Calculated properties

DFT-r2SCAN run on CsCl-type NiAl(111), Al termination, smooth bare surface, 128 Å² surface cell finished: relaxation of the top interlayer spacing (negative if it contracts) = 1.9 %